Computed values

According to r2SCAN, an O atom (neighbours Ga at 1.91 Å (which has 4 O), Zn at 2.09 Å (5 O), Zn at 2.12 Å (4 O), In at 2.17 Å (5 O); 2.63 Å from the defect) at an O vacancy holding one H (charge +1; as H on metal; the missing O was bonded to 2 In and 2 Zn; nearest metals In at 2.0 Å, Zn at 2.2 Å, Zn at 2.2 Å, In at 2.6 Å and Zn at 3.2 Å) in non-crystalline InGaZnO4 (remark: such values missed their lab check; a learned potential made the glass) has a ¹⁷O quadrupolar coupling constant C_Q of 2.01 MHz and an asymmetry parameter η of the electric field gradient tensor of 0.77.